Simulation summary

formula  symmetry  functional  intraband plasma frequency ω_p (isotropic average) [eV]  ρ × λ (directional average) [10⁻¹⁶ Ω m²]
TiTaMoAl  F-43m  PBE  1.765  59.58